1. Pb₄SnSe₅ (space group R-3m): DFT-PBE length of lattice vector a 4.374 Å, c-axis lattice parameter 53.60 Å, D_calc 7.529 g/cm³, avg. NN distance rNN 3.086 Å, minimum distance between any two atoms 3.047 Å
2. Si₂As₂O (space group Cmc2₁): DFT-PBEsol length of lattice vector a 10.39 Å, cell parameter along the b axis 6.306 Å, c-axis lattice parameter 6.016 Å, D_calc 3.741 g/cm³, avg. NN distance rNN 1.943 Å, minimum distance between any two atoms 1.673 Å
3. Pb₂ZrTaO₆ (space group P4/mmm), N atom occupying an O lattice site (next to 2 Ta), 4.17% N-doped: DFT-r2SCAN length of lattice vector a 5.806 Å, c-axis lattice parameter 4.126 Å, mean distance between the dopant and its 2 nearest neighbours 2.005 Å, atomic volume change ΔΩ/Ω0 -0.067 %
4. Ru₃IrO₈ (space group C2/m): DFT-PBE length of lattice vector a 9.046 Å, cell parameter along the b axis 6.288 Å, c-axis lattice parameter 4.524 Å